PBEsol run on monoclinic Al₂Ga₆P₂Sb₅As [Cm] finished: energy of formation = -0.17 eV/atom
PBEsol run on tetragonal Rh₄NiAgZn₆ intermetallic [I4/mmm] finished: energy of formation = -0.31 eV/atom